Calculated properties

Formula, System, Theory, Chlorine–silicon bond length [Å], Vertical offset Δz from the highest non-H atom of the pre-adsorption surface [Å]
monoclinic HfO2(001) hydroxylated to 7.6 bridged OH groups/nm², "Cl atom (bonded to Si; one of 2 alike) of intact adsorbed SiCl4, adsorption density 0.95 nm⁻²", r2SCAN+rVV10, 2.06, 2.7